With optB88-vdW, we obtain for Sc4GeSe2Te (space group P2/m, #10) a mean density of states in a window of roughly ±0.2 eV centred on EF of 0.452 states/eV per atom. With BLYP, we obtain for Rb2PdF5 (space group P4/mmm) a mean density of states in a window of roughly ±0.2 eV centred on EF of 0.068 states/eV per atom. With HSE, we obtain for MoTa2Nb (space group Fm-3m, #225) (cell parameters taken from NbW2Mo) a mean density of states in a window of roughly ±0.2 eV centred on EF of 0.869 states/eV per atom and an average vF of 7.331 10⁵ m/s. Calculations on ZnLaGe (space group Imma, #74) with optB88-vdW yield a mean density of states in a window of roughly ±0.2 eV centred on EF of 0.689 states/eV per atom. Calculations on Ga4V2Sc (space group I4/mmm, #139) with r²SCAN yield a mean density of states in a window of roughly ±0.2 eV centred on EF of 0.461 states/eV per atom. With HSE, we obtain for MoHf2Ta2P5 (space group P-6m2, #187) a mean density of states in a window of roughly ±0.2 eV centred on EF of 0.468 states/eV per atom. Calculations on TaNb3Mo4 (space group Pmmm) (+1.6% uniaxial strain along [010]) with HSE yield a mean density of states in a window of roughly ±0.2 eV centred on EF of 0.555 states/eV per atom, a strain energy Es of 1.385 meV/atom and a uniaxial stress (+ tensile, − compressive) of 2.111 GPa. With r²SCAN, we obtain for TaHf2ZrN4 (space group P2/m, #10) (cell parameters taken from ZrTi2TaN4) a mean density of states in a window of roughly ±0.2 eV centred on EF of 0.307 states/eV per atom. With HSE, we obtain for AuPd3 (space group I4/mmm, #139) (under biaxial strain of -2.25% in the (100) plane) a mean density of states in a window of roughly ±0.2 eV centred on EF of 0.812 states/eV per atom, an average vF of 3.946 10⁵ m/s, a strain energy Es of -1.392 meV/atom and an avg. in-plane stress (+ = tension) of 0.207 GPa. With HSE, we obtain for Heusler AlPd2Zr (space group Fm-3m, #225) (under biaxial strain of +1% in the (001) plane) (remark: doubtful: the k-mesh, or the interpolation on it, may be too coarse) a mean density of states in a window of roughly ±0.2 eV centred on EF of 0.527 states/eV per atom. With AM05, we obtain for PtTa2W (space group P4/mmm, #123) (cell parameters taken from WMo2Pt) a mean density of states in a window of roughly ±0.2 eV centred on EF of 1.067 states/eV per atom. With r²SCAN, we obtain for vanadium aluminum carbide (space group R3m, #160) a mean density of states in a window of roughly ±0.2 eV centred on EF of 0.528 states/eV per atom, an average vF of 3.322 10⁵ m/s, a polarization-averaged intraband plasma energy of 4.186 eV, an intraband plasma frequency ωp (E ∥ ab) of 4.879 eV, a Drude plasma energy ħω_p along the c axis of 2.225 eV and a directionally averaged resistivity–mean free path product of 10.99 10⁻¹⁶ Ω m². Calculations on TiNb6Ga (space group Amm2) with r²SCAN yield a mean density of states in a window of roughly ±0.2 eV centred on EF of 1.067 states/eV per atom. Calculations on NbRu2Pt (space group P4/mmm) with HSE yield a mean density of states in a window of roughly ±0.2 eV centred on EF of 0.465 states/eV per atom, an average vF of 6.520 10⁵ m/s, an arithmetic mean of the Voigt and Reuss shear moduli of 190.6 GPa, a Hill-averaged Young's modulus of 473.5 GPa, an elastic constant C11 of 513.3 GPa and an elastic constant C12 of 181.6 GPa. With vdW-DF-cx, we obtain for SnIrSe4 (space group C2/m, #12) (under biaxial strain of -0.8% in the (100) plane) a mean density of states in a window of roughly ±0.2 eV centred on EF of 0.633 states/eV per atom, a strain energy Es of 1.347 meV/atom and an avg. in-plane stress (+ = tension) of -1.125 GPa. Calculations on SnZnAu2Mg (space group P3m1, #156) with r²SCAN (remark: doubtful) yield a mean density of states in a window of roughly ±0.2 eV centred on EF of 0.240 states/eV per atom.